Calculated properties

## RbCsSc2Te4 (space group P-6m2, #187)
mTASK results
hole effective mass (harmonic mean over directions): 0.427 m_0